DFT results

LAK on r²SCAN geometries gives InN (P63mc) with Si on 6.25% of the In sites (2.0×10²¹ cm⁻³) (periodic array of neutral dopants, at the undoped r2SCAN lattice, no spin-orbit coupling) (remark: the same calculation in HSE06 missed its lab check) a c-axis optical effective mass of the undoped host at the same electron density in the rigid-band approximation of 0.532 m0 and an optical effective mass normal to c of the undoped host at the same electron density in the rigid-band approximation of 0.569 m0. TASK on r²SCAN geometries predicts that wurtzite CdS (P63mc) with I on 1.39% of the S sites (2.8×10²⁰ cm⁻³) (periodic array of neutral dopants, at the undoped r2SCAN+rVV10 lattice, no spin-orbit coupling) (remark: the same calculation in HSE06 missed its lab check) has a c-axis optical effective mass of the undoped host at the same electron density in the rigid-band approximation of 0.306 m0 and an optical effective mass normal to c of the undoped host at the same electron density in the rigid-band approximation of 0.346 m0. TASK on r²SCAN geometries gives Zn2SnO4 (P4122) with Cl at 1.5×10²¹ cm⁻³ on 3.12% of O sites (periodic array of neutral dopants, site beside 3 Zn and 1 Sn, at the undoped r2SCAN lattice, site symmetry 1, no spin-orbit coupling) (remark: the same calculation in HSE06 missed its lab check) a c-axis optical effective mass of the undoped host at the same electron density in the rigid-band approximation of 0.482 m0 and an optical effective mass normal to c of the undoped host at the same electron density in the rigid-band approximation of 0.489 m0.